Calculated properties

Mo₁₅S₁₉Sn₂ (P6₃/m) / r2SCAN meta-GGA / D(EF): 0.43 per eV per atom
CeNpAsO (P21) / r2SCAN+rVV10 / D(EF): 0.67 per eV per atom
AuSc (Cmcm) / r2SCAN meta-GGA / D(EF): 0.82 per eV per atom
ordered PtGe₀.₅Si₀.₅ (Pmc2₁) / r2SCAN meta-GGA / D(EF): 0.22 per eV per atom
Ir₆MnV₃ (P2₁/m) / r2SCAN meta-GGA / D(EF): 0.58 per eV per atom
Ag₂In₃La₂ (C2/m) / r2SCAN meta-GGA / D(EF): 0.61 per eV per atom
PdRh₄Sn₃Sr₂ (P4̄m2) / r2SCAN meta-GGA / D(EF): 0.40 per eV per atom
Sc3Ir5Si2 (P4/mbm) / r2SCAN meta-GGA / D(EF): 0.24 per eV per atom
C₂CuHf₄In (P6̄m2) / r2SCAN meta-GGA / D(EF): 0.57 per eV per atom
CoMnTi₄ (P4/mmm) / r2SCAN meta-GGA / D(EF): 0.92 per eV per atom
Ca19Ag8N7 (Fm-3m) / r2SCAN meta-GGA / D(EF): 0.55 per eV per atom
SeSnTeTl₂ (P2₁/m) / r2SCAN+rVV10 / D(EF): 0.043 per eV per atom
Ni₂PtZn (I4/mmm) / r2SCAN meta-GGA / D(EF): 0.92 per eV per atom
Sb₂Sc₆Zn (P6̄2m) / r2SCAN meta-GGA / D(EF): 0.53 per eV per atom
PdTa₂Te₅ (Cmcm) / r2SCAN+rVV10 / D(EF): 0.13 per eV per atom
Al₈RhSc₂ (P4/mmm) / r2SCAN meta-GGA / D(EF): 0.29 per eV per atom
Mg4PdAu5 (P4/mmm) / r2SCAN meta-GGA / D(EF): 0.31 per eV per atom
CuLa₈Mn₇O₂₄ (P4/mmm) / r2SCAN+U / D(EF): 0.077 per eV per atom
Al₆Fe₅Mn (Cmmm) / r2SCAN meta-GGA / D(EF): 0.35 per eV per atom
Y4RhPd2 (R-3m) / r2SCAN meta-GGA / D(EF): 0.53 per eV per atom
Au₄LaPd₈ (I4/mmm) / r2SCAN meta-GGA / D(EF): 0.54 per eV per atom
AuNi₅Pt₄ (P4/mmm) / r2SCAN meta-GGA / D(EF): 1.02 per eV per atom
Co₁₇H₃Sm₂ (R3̄m) / r2SCAN meta-GGA / D(EF): 0.74 per eV per atom
SbSc₄Se₂ (Cmcm) / r2SCAN meta-GGA / D(EF): 0.61 per eV per atom
Au₁₄GaZn (Cmmm) / r2SCAN meta-GGA / D(EF): 0.32 per eV per atom
Ni₂Sc₂Y (P4/mbm) / r2SCAN meta-GGA / D(EF): 0.92 per eV per atom
CuLa₃Mg₃Pt₂ (P6̄2m) / r2SCAN meta-GGA / D(EF): 0.67 per eV per atom
CuGaMnZn (Pmmm) / r2SCAN meta-GGA / D(EF): 0.26 per eV per atom
Co₅PdTe₁₂ (C2/m) / r2SCAN+rVV10 / D(EF): 0.42 per eV per atom
CuSb₂U (P2₁/m) / r2SCAN meta-GGA / D(EF): 0.42 per eV per atom
CuGaIrRh (F4̄3m) / r2SCAN meta-GGA / D(EF): 0.83 per eV per atom
GaTiZr (P6₃/mmc) / r2SCAN meta-GGA / D(EF): 0.85 per eV per atom